Simulation summary

HSE06 predicts that Zn incorporated on the Si sublattice in 3C-silicon carbide (net magnetization 2 μB (q = 0), 1 μB (q = -1)) (remark: such energies were too low in their lab check) has a vertical emission energy if radiative (electron capture at charge 0) of 1.12 eV, a vertical photoionization energy (electron release from charge -1) of 1.73 eV, a vertical emission energy if radiative (hole capture at charge -1) of 0.50 eV and a vertical photoionization energy (hole release from charge 0) of 1.11 eV. HISS gives Sn incorporated on the Hf sublattice next to the H interstitial in monoclinic hafnium oxide [P2<sub>1</sub>/c, no. 14] (net magnetization 1 μB (q = -2), 0 μB (q = -3)) (remark: one charge is never the lowest (negative U); the pair isn't bound at some charges; the host also self-traps holes; such values missed their lab check) a vertical emission energy if radiative (hole capture at charge -3) of 3.70 eV and a vertical photoionization energy (hole release from charge -2) of 6.37 eV. HSE06 predicts that Ir incorporated on the Al sublattice in aluminum nitride (net magnetization 2 μB (q = 0), 3 μB (q = -1)) (remark: such energies were too low in their lab check) has a vertical emission energy if radiative (electron capture at charge 0) of 1.37 eV, a vertical photoionization energy (electron release from charge -1) of 3.32 eV, a vertical emission energy if radiative (hole capture at charge -1) of 2.27 eV and a vertical photoionization energy (hole release from charge 0) of 4.23 eV. DD-r2SCAN gives N incorporated on the O sublattice next to a missing Ga atom in β-gallium oxide [C2/m, no. 12] (4 O around the Ga site (mean 1.84 Å) and 3 Ga around the O site (mean 1.87 Å), M = 2 μ_B for charge 0, 1 μ_B for charge -1) (remark: one charge is never the lowest (negative U); the host also self-traps holes; such values missed their lab check) a vertical emission energy if radiative (hole capture at charge -1) of 2.01 eV and a vertical photoionization energy (hole release from charge 0) of 5.47 eV.